Crystal	Symmetry	System	Theory	Result
Cd<sub>6</sub>MgHg<sub>5</sub>S<sub>6</sub>Te<sub>6</sub>	P31m	-	PET-OMat-S+D3(BJ) (machine-learned potential)	formation energy -0.36 eV per atom
TaMoCN	P3m1	(11-20) surface, 7.3 Å film	PBE	mean NN distance 2.093 Å; slab thickness d between the centres of the outermost atoms 5.759 Å; shortest interatomic distance 2.031 Å
costibite CoSbS	Pmn21	(100) surface, 9.1 Å film	r2SCAN	density of states within about 0.2 eV of the Fermi energy 0.579 states/eV per atom
CuAu-ordered Ga2AsP	P-4m2	-	PBE	D<sub>calc</sub> 4.582 g cm⁻³; mean NN distance 2.420 Å; average distance from P to its 4 nearest neighbors 2.405 Å; average distance from As to its 4 nearest neighbors 2.465 Å
C54 TiGe<sub>2</sub>	-	(1 0 0) surface, 3.7-Å-thick slab	r2SCAN+D3(BJ)-ATM	density of states within about 0.2 eV of the Fermi energy 0.597 states/eV per atom
AgBiOTe	P4/nmm	(100) surface, 8.1 Å film	PBE	electron affinity χ 3.71 eV
TiW2SSe5	-	sheet	PBE	formation energy -0.72 eV per atom
HfTaSe4	C2/m	sheet, 2 layers	LDA	work function φ 4.97 eV